With revPBE, we obtain for the (11-20) surface of theta-TaN (P-6m2) (7.3 Å film) (remark: doubtful: it includes the strain energy of another functional's geometry) a surface energy of 2.93 J/m2.
Calculations on the (110) surface of Co2PdNi (No. 47) (8.3 Å thick layer) with EAM (force field) yield a surface energy of 1.71 J/m2.
Calculations on the (100) surface of NiCuAl2 (No. 44) (4.1 Å thick layer) with PET-OMat-S (machine-learned potential) yield a surface energy of 1.56 J/m2.
Calculations on the (010) surface of NbWGe2Si2 (No. 8) (4.9 Å thick layer) with PET-OMAD-S (machine-learned potential) yield a surface energy of 2.19 J/m2.
With BLYP+D3, we obtain for the (010) surface of BaGa2As2 (No. 14) (19.7 Å thick layer) (remark: doubtful: it includes the strain energy of another functional's geometry) a surface energy of 1.02 J/m2.
Calculations on the (101) surface of cooperite (PtS) (12.2 Å thick layer) with PET-MAD-S 1.6 (machine-learned potential) yield a surface energy of 1.09 J/m2.
Calculations on the (11-20) surface of ordered In0.5Ga0.5P (No. 156) (6.0 Å thick layer) with GGA-PBEsol yield a surface energy of 0.68 J/m2.
With revPBE, we obtain for the (100) surface of monoclinic AlGaO3 (No. 12) (5.2 Å thick layer) (remark: doubtful: it includes the strain energy of another functional's geometry) a surface energy of 0.61 J/m2.
Calculations on the (11-20) surface of GaBSb2 (No. 160) (6.1 Å thick layer) with GGA-PBE yield a surface energy of 0.35 J/m2.
With MACE-MPA-0 (machine-learned potential), we obtain for the (11-20) surface of HfMoN2 (No. 187) (8.8 Å thick layer) a surface energy of 1.49 J/m2.
Calculations on the (11-20) surface of ZrTiVN3 (No. 156) (7.6 Å thick layer) with MACE-MPA-0 (machine-learned potential) yield a surface energy of 1.98 J/m2.
With PET-OMat-S (machine-learned potential), we obtain for the (101) surface of Cu2TlS2 (No. 139) (10.7 Å thick layer) a surface energy of 0.32 J/m2.
Calculations on the (0001) surface of ScInO3 (R-3) (9.6 Å film) with GGA-PBEsol yield a surface energy of 1.21 J/m2.
When NbC (Fm-3m) is measured, the mean surface energy is 2.35 J/m². With GGA-PBE, we obtain for the (10-10) surface of NbC (No. 194) (8.1 Å thick layer) a surface energy of 2.48 J/m2.
With GGA-PBEsol, we obtain for the (100) surface of LiCuO (I4/mmm) (8.5 Å film) (remark: doubtful: it includes the strain energy of another functional's geometry) a surface energy of 2.47 J/m2.
Calculations on the (001) surface of Zr3CN2 (No. 71) (19.5 Å thick layer) with PET-OMat-S (machine-learned potential) yield a surface energy of 2.08 J/m2.
With PET-MAD-S 1.6 (machine-learned potential), we obtain for the (11-20) surface of ordered In0.25Ga0.75Sb (No. 160) (4.5 Å thick layer) a surface energy of 0.44 J/m2.
With r²SCAN, we obtain for the (010) surface of Ti2SiGe (C2/m) (3.7 Å film) (remark: doubtful: it includes the strain energy of another functional's geometry) a surface energy of 1.71 J/m2.
With r²SCAN, we obtain for the (010) surface of Ti5CN4 (No. 71) (4.3 Å thick layer) (remark: doubtful: it includes the strain energy of another functional's geometry) a surface energy of 1.63 J/m2.
With GGA-PBEsol, we obtain for the (010) surface of oP10-FeB4 (10.5 Å thick layer) a surface energy of 3.82 J/m2.
With r²SCAN, we obtain for the (110) surface of sinoite (Si2N2O) (4.7 Å thick layer) a surface energy of 2.01 J/m2.
With GGA-PBEsol, we obtain for the (001) surface of Pt2Mo-type VNi2 (No. 71) (3.8 Å thick layer) a surface energy of 3.10 J/m2.
With vdW-DF-cx, we obtain for the (001) surface of Ag2Cd (No. 71) (9.0 Å thick layer) (remark: doubtful: it includes the strain energy of another functional's geometry) a surface energy of 1.23 J/m2.
With GGA-PBEsol, we obtain for the (001) surface of CuZnS4 (No. 14) (8.9 Å thick layer) (remark: doubtful: it includes the strain energy of another functional's geometry) a surface energy of 0.49 J/m2.
Calculations on the (110) surface of Pt2AgZn (P4/mmm) (4.0 Å film) with GGA-PBE yield a surface energy of 1.42 J/m2.
Calculations on the (11-20) surface of CuPt-ordered InGaSb2 (R3m) (4.5 Å film) with GGA-PBEsol yield a surface energy of 0.40 J/m2.
Calculations on the (11-20) surface of VWCN (R3m) (9.0 Å film) with r2SCAN+rVV10 (remark: doubtful: it includes the strain energy of another functional's geometry) yield a surface energy of 2.63 J/m2.
Calculations on the (010) surface of KCO2 (No. 55) (11.1 Å thick layer) with GGA-PBE yield a surface energy of 1.38 J/m2.
Calculations on the (10-10) surface of Re2C (No. 194) (9.9 Å thick layer) with PBEsol+SOC (remark: doubtful: it includes the strain energy of another functional's geometry) yield a surface energy of 3.90 J/m2.
With PET-OMAD-S (machine-learned potential), we obtain for the (010) surface of TaWMo (No. 42) (11.5 Å thick layer) a surface energy of 3.03 J/m2.
With MACE-MPA-0 (machine-learned potential), we obtain for the (001) surface of pyrite-type GeO2 (9.5 Å thick layer) a surface energy of 1.02 J/m2.
With PET-OMAD-S (machine-learned potential), we obtain for the (11-20) surface of In3P2As (No. 156) (8.5 Å thick layer) a surface energy of 0.62 J/m2.